With HSE, we obtain for Ag2CdGeSe4 [I-4] a theoretical smallest direct band-gap energy Eg,dir of 1.17 eV, a volumetric mass density of 5.56 g/cc and an energy above the convex hull of competing phases of -13 meV/atom.
Calculations on the (221) face of L12 Fe3Ni with r²SCAN yield a surface energy σ of 2.39 J/m^2.
With r²SCAN, we obtain for MnPdSb6 [C2/m] a volume of 26.9 Å³/atom.
Calculations on Na5BaHg2 [Immm] with r²SCAN yield a total magnetic moment per atom of 0.00 μ_B/atom.
Calculations on MnPd3Cu4 [R-3m] (double counting: fixed, bands: pbesol, kelvin: 600) with PBEsol+DMFT at 600 K with a fixed double counting yield a minimum of the magnetic-ion character at the VBM and at the CBM (DMFT, 0 if gapless or if the gap is set by a wide band) of 0.00 % and an average long-lived magnetic moment of the Mn atoms from DMFT of 4.00 Bohr magnetons.
With r²SCAN, we obtain for the (121) surface of NdScO3 [Pnma] (remark: 4f levels left out) an ionization energy of 6.20 eV.
Calculations on MnPt4Cu3 [I4/mmm] with r²SCAN yield a volume of 13.8 Å³/atom.
With r2SCAN+rVV10, we obtain for the (011) face of CoSeO4·5H2O [P-1] an ionization energy of 5.37 eV.
With r2SCAN+rVV10, we obtain for Bi2TeS2 [R-3m] a ΔEf of -0.31 eV atom⁻¹.
With r²SCAN, we obtain for CsBaPS4 [Pnma] a volume of 29.3 Å³/atom.
Calculations on the (122) face of ordered CdTe0.25Se0.75 [Pmm2] with r2SCAN+rVV10 yield a surface energy σ of 0.44 J/m^2.
Experiment gives SnO2 (P42/mnm) a density of 6.85 g/cm³ (rutile) and a cohesive energy of 4.7714 eV per atom (standard enthalpy of atomisation at 298 K). With r²SCAN, we obtain for rutile SnO2 a volumetric mass density of 6.89 g/cc, an energy above the convex hull of competing phases of -510 meV/atom and a cohesive energy of 4.81 eV atom⁻¹.
Calculations on Ta3GaC [Cmcm] with r²SCAN yield a total magnetic moment per atom of 0.00 μ_B/atom.
Calculations on Ti2NbC3 [Immm] with r²SCAN yield a ΔEf of -0.90 eV atom⁻¹.
With r²SCAN, we obtain for TbIrIn5 [P4/mmm] (remark: 4f moments left out) a total magnetic moment per atom of 0.00 μ_B/atom.
With r2SCAN+U, we obtain for PrCrO4 [I41/amd] a ΔEf of -2.73 eV atom⁻¹.